Computed values

According to PBEsol+SOC, Y3Pt2In3 in P-62m (remark: doubtful) has a density of states within about 0.2 eV of the Fermi level of 0.530 states/eV per atom.
At the SevenNet-0 (machine-learned potential) level, LaAsS$_4$ in I4$_1$/a shows a shear modulus (Hill average) of 17.65 GPa, a Young's modulus (Hill average) of 48.07 GPa, an elastic constant C11 of 82.19 GPa, an elastic constant C12 of 52.06 GPa, an elastic constant C13 of 44.40 GPa and an elastic constant C33 of 78.22 GPa.
At the r2SCAN meta-GGA level, NiB$_4$ in R-3m ((0001) plane strained biaxially by +1.6%) shows a computed band gap of 0.0 eV.
According to HSE06 hybrid DFT, PuSi$_2$ in Cmmm (remark: doubtful: the cell isn't fully relaxed) has a computed band gap of 0.0 eV.
According to DFT (PBEsol), CoPtCu$_5$ in Cm ((001) plane strained biaxially by -1%) has a net moment of 0.2 μB/atom.
According to r2SCAN meta-GGA, Nb$_4$MnRu in Pmmn has an energy of formation of -0.1 eV/atom.
At the DFT (PBEsol) level, NaBi$_2$TaO$_6$ in R3 (R3-ordered, unlike-pair fraction 29%) shows an energy of formation of -1.9 eV/atom.
According to r²SCAN+D3(BJ), Ti$_2$Pt$_3$S$_4$Se$_6$ in P3m1 (at 8 GPa) has a density of states within about 0.4 eV of the Fermi level of 0.327 states/eV per atom.
According to HSE06 hybrid DFT, Mg2Cd3S3Se2 in Imm2 (-0.5% uniaxial strain along [001]) has a volume of 26 Å³/atom.
According to r2SCAN meta-GGA, As$_4$Te$_3$ in R-3m has a volume of 27 Å³/atom.
At the SOGGA level, Mn$_2$CoNi$_3$ in Cmmm shows a density of states within about 0.2 eV of the Fermi level of 1.193 states/eV per atom, a spin polarisation near the Fermi level of 35.98 % and a largest spin moment on one atom of 2.702 μB.
At the DFT (PBEsol) level, BaGe$_3$Te$_4$ in Pm shows an onset of strong absorption (10 per μm) of 0.944 eV, a reflectance at 589 nm of 53.42 %, a refractive index at 589 nm of 3.983, an extinction coefficient at 589 nm of 3.061, a refractive index at 193 nm of 1.180 and an extinction coefficient at 193 nm of 1.973.